DFT results

Task: estimate the PBEsol result for a titanium interstitial (Ti$_\text{i}$) in hafnium(IV) oxide (HfO$_2$) (No. 29) (in the most stable geometry along its diffusion pathway) (remark: not checked against measurements).
Answer: ΔV$_{rel}$ (q = +4, E$_F$ = E$_V$) 20.7 Å3 and relaxation volume for q = +4, E$_F$ at the CBM 28.0 Å3

Q: What does r²SCAN give for orthorhombic tungsten diphosphide (structure optimized with r2SCAN, axes chosen so that b > c > a)?
A: The Fermi velocity averaged over the Fermi surface is 4.75 ×10⁵ m/s.